DFT results

Crystal & Symmetry & Theory & Remark & Calculated bandgap [eV] \\
\hline
C10H22N4O10 & #5 & r²SCAN+rVV10 & - & 3.48 \\
vanadium molybdenum oxide (V2MoO8) & #8 & HSE & - & 2.29 \\
potassium lanthanum praseodymium oxide (K3La2PrO6) & #12 & r²SCAN & 4f levels left out & 4.17 \\
Eu2Mg(BO3)2 & C2/m & HSE & - & 2.65 \\
thulium indium tin chloride (TmInSnCl6) & #149 & HSE & 4f levels left out & 4.06 \\
Y-Co-In compound Y4Co4In & #12 & r²SCAN & - & 0.00 \\
cesium potassium neptunium sulfide (CsKNpS3) & #15 & HSE & - & 2.20 \\
CuP4O11 & #2 & HSE & - & 4.71 \\
Ba3Au4Sb2 & C2/m & HSE & - & 0.00 \\
nickel tin sulfide (Ni6SnS2) & #107 & r²SCAN & - & 0.00 \\
MnCmO3 & #62 & HSE & - & 1.74 \\
lithium indium chloride (LiInCl4) & #12 & HSE & - & 4.56 \\